{"formula": "amorphous InGaZnO4", "case": "O atom (bonded to 2 Ga and 1 Zn; 3.41 Å from the defect) at an O vacancy holding one H (charge -1; as H on metal; the missing O was bonded to 3 In and 1 Zn; nearest metals Zn at 1.5 Å, Zn at 1.7 Å, Zn at 1.8 Å, Zn at 2.4 Å and Zn at 3.2 Å)", "xc": "LAK on r²SCAN geometries", "remark": "such values missed their lab check; a learned potential made the glass; metals trap two of the electrons, and in HSE06 such forms are almost never as stable as charge +1; includes a lasting rearrangement of the glass", "oxygen-17 quadrupolar coupling C_Q [MHz]": 3.39}